Within r2SCAN, Cs₂Be₃Se₄ (#72) is found to have a Cs 5p PDOS per atom integrated over occupied states of 5.9, a mean energy of the filled cesium 5p states measured from the valence band edge of -8.25 eV, a Se 4p PDOS per atom integrated over occupied states of 4.7 and a mean energy of the filled selenium 4p states measured from the valence band edge of -1.83 eV.
Within r2SCAN, La3MgZn4 (R-3m) is found to have a La 5d PDOS per atom integrated over occupied states of 3.0, an occupied La 5d band center relative to the Fermi level of -1.71 eV, a La 4f PDOS per atom integrated over occupied states of 0.2, an occupied La 4f band center relative to the Fermi level of -1.04 eV, a Zn 3d PDOS per atom integrated over occupied states of 9.9 and an occupied Zn 3d band center relative to the Fermi level of -7.28 eV.
Within r2SCAN, TaNbVW (#216) is found to have a Ta 5d PDOS per atom integrated over occupied states of 4.0, an occupied Ta 5d band center relative to the Fermi level of -2.11 eV, a Nb 4d PDOS per atom integrated over occupied states of 4.3, an occupied Nb 4d band center relative to the Fermi level of -2.16 eV, a V 3d PDOS per atom integrated over occupied states of 3.8 and an occupied V 3d band center relative to the Fermi level of -1.57 eV.
Within r2SCAN, NiAu₃ (#123) is found to have a Ni 3d PDOS per atom integrated over occupied states of 8.9, an occupied Ni 3d band center relative to the Fermi level of -1.29 eV, an Au 5d PDOS per atom integrated over occupied states of 9.7 and an occupied Au 5d band center relative to the Fermi level of -4.43 eV.
Rb2NaGdF6 (Fm-3m) was studied in r2SCAN, where its Rb 4p PDOS per atom integrated over occupied states equals 6.0, its mean energy of the filled rubidium 4p states measured from the valence band edge equals -7.90 eV, its Gd 5d PDOS per atom integrated over occupied states equals 1.1, its mean energy of the filled gadolinium 5d states measured from the valence band edge equals -2.15 eV, its Gd 4f PDOS per atom integrated over occupied states equals 7.1 and its mean energy of the filled gadolinium 4f states measured from the valence band edge equals -0.63 eV.
C₆H₁₀BaNiO₁₁ (#9) was studied in r2SCAN+U+rVV10, where its C 2p PDOS per atom integrated over occupied states equals 2.1, its mean energy of the filled carbon 2p states measured from the valence band edge equals -5.52 eV, its O 2p PDOS per atom integrated over occupied states equals 4.8 and its mean energy of the filled oxygen 2p states measured from the valence band edge equals -3.45 eV.
Within r2SCAN+rVV10, C₁₄H₁₂N₂O₄ (#2) is found to have a N 2p PDOS per atom integrated over occupied states of 3.6 and a mean energy of the filled nitrogen 2p states measured from the valence band edge of -2.92 eV.
Within r2SCAN+rVV10, YIn₂GaI₆ (#146) is found to have an Y 4d PDOS per atom integrated over occupied states of 1.8, an In 5s PDOS per atom integrated over occupied states of 2.0, a mean energy of the filled indium 5s states measured from the valence band edge of -2.78 eV, an In 5p PDOS per atom integrated over occupied states of 0.9, a Ga 4s PDOS per atom integrated over occupied states of 1.9 and a mean energy of the filled gallium 4s states measured from the valence band edge of -3.59 eV.
Pt6AgB3 (Cm) was studied in r2SCAN, where its Pt 5d PDOS per atom integrated over occupied states equals 8.9, its occupied Pt 5d band center relative to the Fermi level equals -3.82 eV, its Ag 4d PDOS per atom integrated over occupied states equals 9.8, its occupied Ag 4d band center relative to the Fermi level equals -4.15 eV, its B 2p PDOS per atom integrated over occupied states equals 2.4 and its occupied B 2p band center relative to the Fermi level equals -5.32 eV.
Within r2SCAN, SrHgAl (Imm2) is found to have a Hg 5d PDOS per atom integrated over occupied states of 9.9, an occupied Hg 5d band center relative to the Fermi level of -7.81 eV, an Al 3p PDOS per atom integrated over occupied states of 3.1 and an occupied Al 3p band center relative to the Fermi level of -2.05 eV.
Within r2SCAN, Ca₅Al₂ (#166) is found to have an Al 3p PDOS per atom integrated over occupied states of 3.9 and an occupied Al 3p band center relative to the Fermi level of -0.82 eV.
Ag4SbS5 (I4/m) was studied in r2SCAN, where its Ag 4d PDOS per atom integrated over occupied states equals 9.7, its occupied Ag 4d band center relative to the Fermi level equals -3.81 eV, its Sb 5s PDOS per atom integrated over occupied states equals 1.7, its occupied Sb 5s band center relative to the Fermi level equals -9.63 eV, its Sb 5p PDOS per atom integrated over occupied states equals 2.4 and its S 3p PDOS per atom integrated over occupied states equals 4.7.